First-principles data

| Compound | Space group | Case | Theory | Remark | Isotropic ¹⁷⁷Hf hyperfine coupling a [MHz] | Axial ¹⁷⁷Hf hyperfine coupling b (A∥ = a + 2b) [MHz] |
|---|---|---|---|---|---|---|
| monoclinic HfO2 | P21/c | Se on O's site, charge +1, spin 1/2, on the O site with 3 Hf at a mean 2.08 Å, about C1 symmetry, nucleus: Hf with 6 O at 2.04 to 2.27 Å and 1 Se at 2.52 Å, 2.52 Å from the atom with the most spin | HSE06 hybrid DFT | this charge is never the stable one; the isotropic part lacks core polarization | 24.9 | 4.90 |